DFT results

compound  system  method  remark  result
amorphous HfO2 film surface with an areal OH density of 6.7/nm²  HfCl4 adsorbed on a full inhibitor layer of methanethiol (bound by MeSH + OH* → CH3S* + H2O; 3.3 per nm²), slab cell with a surface area of 1.19 nm²  transition-state theory on optB88-vdW//r2SCAN+rVV10  not checked against measurements; one patch of a glass that a learned potential made; with estimated vibrations  k_B T² d ln k_des/dT for molecular desorption at 250 °C 1.43 eV; decadic logarithm of the molecular desorption rate constant in s⁻¹ at 150 °C 0.7; decadic logarithm of the molecular desorption rate constant in s⁻¹ at 250 °C 3.9; decadic logarithm of the molecular desorption rate constant in s⁻¹ at 350 °C 6.1
bare TiN(100) surface  bis(ethylcyclopentadienyl)ruthenium adsorbed on a full inhibitor layer of ethanethiol (bound by EtSH → C2H5S* + ½ H2; 5.0 per nm²), less one molecule per cell,, slab cell with a surface area of 1.78 nm²  transition-state theory on r2SCAN+rVV10  not checked against measurements; with estimated vibrations  k_B T² d ln k_des/dT for molecular desorption at 250 °C 0.86 eV; log10 A (s⁻¹), molecular desorption, 250 °C 18.2; decadic logarithm of the molecular desorption rate constant in s⁻¹ at 150 °C 8.0; decadic logarithm of the molecular desorption rate constant in s⁻¹ at 250 °C 10.0; decadic logarithm of the molecular desorption rate constant in s⁻¹ at 350 °C 11.3